DFT results

crystal & case & functional & remark & energy released per atom when isolated adatoms aggregate into the cluster (positive if exothermic) [eV] & dissociation energy for loss of one atom as an isolated adatom [eV] \\
\hline
Pd_6/β-Si$_3$N$_4$(10$\bar{1}$0) with surface NH$_2$ and NH densities of 4.5 and 4.5 nm⁻², respectively & lowest form found, unreacted with the surface & DFT (PBEsol) & the same calculation in r2SCAN+rVV10 missed its lab check; may include a change of the surface itself; an atom lies within the surface & 0.78 & 0.97 \\